Computed values

[r2SCAN+rVV10] amorphous SiO2 with 4.1 OH per nm², band of the rock of SiH3 bonded to O (2 modes per cell) at the reacting site before the step O-H* + O-SiH3* → (O)2SiH2* + H2 (earlier: SiH3(NiPr2) binds at O-H and loses NiPr2 as HNiPr2), 1.5 nm² cell (remark: not checked against measurements; one small patch, and a learned potential made the glass; less sure, as it couples to atoms that were held): infrared intensity per cell for polarization perpendicular to the surface = 40 km/mol
[r2SCAN+rVV10] clean Si(111)-2×2 with adatoms, band of the rock of SiH2 bonded to Cl and Si (mixed with the motion of the slab's own bonds; one mode per cell) at the reacting site after the step SiH2Cl2(g) → SiH2Cl* + Cl* (at an adatom and the nearest rest atom (bare Si and bare Si)), in-plane cell area of 1.5 nm² (remark: not checked against measurements; this method's intensities are noisy on Si and Ge, and weak ones by twofold or more; the product may have lower forms): infrared intensity per cell for polarization perpendicular to the surface = 0.1 km/mol